Simulation summary

rhombohedral Ti₂In₂N (112̄0) surface (No. 166), film thickness 10.9 Å by AM05 -> theoretical band gap 0.00 eV
trigonal PbZnTe₂ (No. 156), two-dimensional structure, 2 layers thick by HISS+SOC -> theoretical band gap 1.30 eV
tetragonal La₂ZrRuAs₂O₂ (No. 115) by r2SCAN meta-GGA -> theoretical band gap 0.00 eV
ZnBr2 (I-42d) by HSE12 -> theoretical band gap 5.02 eV
CuBSSe (Cc), (010) surface, 10.8 Å film by HSE06 hybrid DFT -> theoretical band gap 2.29 eV
Hf3In4 (P4/mbm), (100) surface, 15.2 Å film by HSE06 hybrid DFT -> theoretical band gap 0.00 eV
Ir3Pt (P4/mmm), (110) surface, 7.7 Å film by HSE06 hybrid DFT -> theoretical band gap 0.00 eV
tetragonal CaTaPd₆ (No. 123) by N12 -> theoretical band gap 0.00 eV